DFT results

| crystal | system | functional | remark | no. of slab bonds still broken at the end |
|---|---|---|---|---|
| C(0001) (graphite) | one impact of a neutral 5 eV Ar atom, 45° off normal, 0 K slab, initial line of flight 1.90 and 0.92 Å from two outermost-layer C atoms | r2SCAN molecular dynamics | not checked against measurements; one trajectory, not a mean | 0.00 |
| bare W(100) | one impact of a neutral 15 eV He atom, incident along the normal, on a line that passes 0.46 Å from W at the top and 1.80 Å from W 1.5 Å below the top, slab at 0 K | r2SCAN molecular dynamics | not checked against measurements; one trajectory, not a mean | 0.00 |
| clean Pt(111) | one impact of a neutral 14.3 eV Xe atom, 45° off normal, 0 K slab, initial line of flight 0.88 and 1.29 Å from two outermost-layer Pt atoms | r2SCAN molecular dynamics | not checked against measurements; one trajectory, not a mean | 0.00 |
| bare monoclinic HfO2(-111) | one impact of a neutral 25 eV H atom, incident along the normal, aimed at a point 0.1 Å from the highest Hf atom, on a line that passes 1.69 Å from O at the top and 0.10 Å from Hf 0.9 Å below the top, slab at 0 K | RPBE molecular dynamics | not checked against measurements; one trajectory, not a mean | 0.00 |
| bare Si(100), with buckled dimers (p(2×2)) | one impact of a neutral 12 eV He atom, incident along the normal, on a line that passes 1.79 Å from Si at the top and 0.84 Å from Si 1.4 Å below the top, slab at 0 K | r2SCAN molecular dynamics | not checked against measurements; one trajectory, not a mean | 0.00 |